[DFT-HSE06] RuIrCu3Al5 in Cm, No. 8: E_form = -0.50 eV atom⁻¹
[WC] Ca2Cu3Zn in P63/mmc, No. 194 (remark: doubtful: it includes the strain energy of another functional's geometry): E_form = -0.14 eV atom⁻¹
[DFT-HSE06] Rh3Ga2S2 in R-3m: E_form = -0.67 eV atom⁻¹
[rMS-RPBEl] V3Al in Cmmm, No. 65 (remark: doubtful: it includes the strain energy of another functional's geometry): E_form = -0.10 eV atom⁻¹
[vdW-DF-cx] Cu4La3SbO4S2Se2 in I4mm, No. 107 (remark: doubtful: it includes the strain energy of another functional's geometry): E_form = -1.80 eV atom⁻¹
[PET-OMAD-S+D3(BJ) (machine-learned potential)] In5NP3As in Cm, No. 8: E_form = -0.06 eV atom⁻¹
[DFT-PBEsol] Sc2PdCuAl4 in Amm2, No. 38: E_form = -0.64 eV atom⁻¹
[rev-vdW-DF2] Bi8SeS5Te6 in Pm, No. 6: E_form = -0.36 eV atom⁻¹
[LAK] Zr3VMo2Ge4 in Amm2 (remark: doubtful: it includes the strain energy of another functional's geometry): E_form = -0.51 eV atom⁻¹
[DFT-r2SCAN] Pd4S in P-421c, No. 114: E_form = -0.23 eV atom⁻¹ [observed: formation enthalpy -67 kJ/mol, or -0.139 eV/atom (298 K)]
[DFT-PBEsol] Hf2TiVN4 in R-3m, No. 166: E_form = -1.67 eV atom⁻¹
[optB88-vdW] Ta4WRu in P4/mmm, No. 123 (remark: doubtful: it includes the strain energy of another functional's geometry): E_form = -0.23 eV atom⁻¹
[DFT-PBEsol] TiVRuSi2 in Pmc21, No. 26: E_form = -0.65 eV atom⁻¹
[PET-OMat-S+D3(BJ) (machine-learned potential)] Sn4TeS7 in P3m1, No. 156: E_form = -0.47 eV atom⁻¹
[N12] TiSnS4 in P21/c, No. 14 (remark: doubtful: it includes the strain energy of another functional's geometry): E_form = -0.50 eV atom⁻¹
[DFT-r2SCAN] RhMn3Te8 in R-3m, sheet, 1 layer (remark: doubtful: it includes the strain energy of another functional's geometry): E_form = -0.37 eV atom⁻¹